CuNbS₃ [P2₁/m] by r2SCAN+D3(BJ) -> density 5.100 g/cm³, mean distance to the nearest neighbour 2.314 Å, lattice constant a 7.075 Å, lattice constant b 3.392 Å, lattice constant c 7.528 Å, β of the conventional cell 114.4 °
AuPd4In [Cmmm] by rVV10 (remark: doubtful: it includes the strain energy of another functional's geometry) -> formation energy -0.25 eV per atom